Calculated properties

Within r2SCAN meta-GGA, TiRuO$_{4}$(1 3 0) surface [Cmmm] is found to have a surface formation energy of 1.19 J/m².